DFT results

According to EAM (force field), Ag₂FePd₃ (P4/mmm, no. 123) (remark: doubtful: it relaxed to a cell whose proportions differ from the given one's by over 8%; without LO-TO splitting) has a highest-frequency Γ mode without LO–TO splitting of 239 cm⁻¹.
At the PBEsol level, AgBa₂As (Fm3̄m, no. 225) shows a cell volume per atom of 30.7 A^3/atom.
According to PBEsol, HgPdYGe₂ (I4̄m2, no. 119) has an electronic density of states near the Fermi level (within about 0.2 eV) of 0.237 states/eV per atom, a G_Hill of 32.56 GPa, an aggregate Young's modulus Y (VRH) of 88.25 GPa, a c11 of 136.6 GPa, a c12 of 75.65 GPa and a c13 of 86.30 GPa.
At the r2SCAN level, Ga₄ZnMgO₈ (F4̄3m, no. 216) shows a direction-averaged lattice contribution to the thermal conductivity at 300 K of 22.84 W/(m K) and an isotropic average of the lattice thermal conductivity tensor at 300 K in the absence of isotopic disorder of 23.17 W/(m K). When Zn0.5Mg0.5Ga2O4 (alloy, spinel, Fd-3m) is measured, the thermal conductivity is 10.34 W/(m K) (single crystal, 298 K).